Calculated properties

- NbN (No. 187), vacancy-mediated migration of Ir, occupying the N lattice site, associated with a missing N atom: PBEsol on r2SCAN geometries (remark: not checked against measurements) solute-vacancy binding energy (positive if they attract) 1.12 eV
- MoN (No. 62), vacancy-mediated migration of Fe, on the Mo site, paired with a V_Mo, axes b < c < a: DFT-r2SCAN (remark: not checked against measurements; the perfect host can distort, which makes this less sure) solute-vacancy binding energy (positive if they attract) 0.13 eV
- IrAl (Pm-3m), Au migration by the vacancy mechanism, on Al's site, paired with a vacancy of Al: PBEsol on r2SCAN geometries (remark: not checked against measurements; may not be converged with the cell's size) solute-vacancy binding energy (positive if they attract) -0.20 eV
- TaB2 (No. 191), vacancy-mediated migration of Pd, occupying the Ta lattice site, associated with a missing Ta atom: PBEsol on r2SCAN geometries (remark: not checked against measurements) solute-vacancy binding energy (positive if they attract) 0.08 eV
- Ti2CN (No. 141), vacancy-mediated migration of Zn, ordered alloy, substitutional on the Ti site, paired with a Ti vacancy: RPBE on r2SCAN geometries (remark: not checked against measurements) solute-vacancy binding energy (positive if they attract) -0.06 eV
- CoSi2 (No. 225), vacancy-mediated migration of Rh, Rh substituting for Si together with an Si vacancy as the initial state, whose lowest-energy solute-vacancy complex places Rh on an Co site: DFT-r2SCAN (remark: not checked against measurements; the host rearranges differently round the pair and the lone vacancy) solute-vacancy binding energy (positive if they attract) 0.77 eV
- Al3Nb (No. 139), vacancy-mediated migration of Mo, Mo substituting for Al together with an Al vacancy as the initial state, whose lowest-energy solute-vacancy complex places Mo on an Nb site: DFT-r2SCAN (remark: not checked against measurements; the host rearranges differently round the pair and the lone vacancy) solute-vacancy binding energy (positive if they attract) 1.07 eV
- Ti3SiC2 (No. 194), vacancy-mediated migration of Ca, occupying the Si lattice site, associated with a missing Si atom: DFT-r2SCAN (remark: not checked against measurements) solute-vacancy binding energy (positive if they attract) -0.10 eV